DFT results

Within PW91, Au5Sn (space group R32) (+0.8% uniaxial strain along [0001]) is found to have a N(E) within ~0.2 eV of E_F of 0.241 states/eV per atom.

CuTiS2 (space group P-3m1) was studied in PBEsol, where its N(E) within ~0.2 eV of E_F equals 0.605 states/eV per atom, its mean Fermi velocity ⟨v_F⟩ equals 3.503 10⁵ m/s, its direction-averaged Drude plasma frequency equals 4.051 eV, its ħω_p,ab equals 4.670 eV, its bare c-axis plasma frequency ω_p,c equals 2.367 eV and its direction-averaged resistivity scaling figure of merit (ρ_0λ) equals 11.99 10⁻¹⁶ Ω m².

Within PBE, TiTaAl2 (space group P4/mmm) is found to have a N(E) within ~0.2 eV of E_F of 0.688 states/eV per atom.

Within WC, hexagonal close-packed lutetium (under uniaxial strain of -1% in the [0001] direction) is found to have a N(E) within ~0.2 eV of E_F of 1.539 states/eV per atom and a mean Fermi velocity ⟨v_F⟩ of 3.460 10⁵ m/s.

Within PBEsol, α-lanthanum dicarbide (biaxial ε_∥ = +1.2%, (001) plane) is found to have a N(E) within ~0.2 eV of E_F of 0.342 states/eV per atom, a mean Fermi velocity ⟨v_F⟩ of 7.255 10⁵ m/s, a direction-averaged Drude plasma frequency of 5.706 eV, a ħω_p,ab of 5.231 eV, a bare c-axis plasma frequency ω_p,c of 6.553 eV and a direction-averaged resistivity scaling figure of merit (ρ_0λ) of 12.32 10⁻¹⁶ Ω m².

Within PBE, CoAl (space group P4/mmm) (on the lattice of TiAl) is found to have a N(E) within ~0.2 eV of E_F of 1.620 states/eV per atom, a mean Fermi velocity ⟨v_F⟩ of 2.206 10⁵ m/s, a spin polarization around the Fermi energy of -69.16 %, a largest on-site spin moment of 0.865 μ_B, a direction-averaged Drude plasma frequency of 4.767 eV and a ħω_p,ab of 4.109 eV.

VGa2 (space group P6/mmm) was studied in PW91, where its N(E) within ~0.2 eV of E_F equals 0.705 states/eV per atom and its mean Fermi velocity ⟨v_F⟩ equals 2.772 10⁵ m/s.

Within WC+SOC, Cu2RhPt (space group I4/mmm) is found to have a N(E) within ~0.2 eV of E_F of 1.435 states/eV per atom and a mean Fermi velocity ⟨v_F⟩ of 2.408 10⁵ m/s.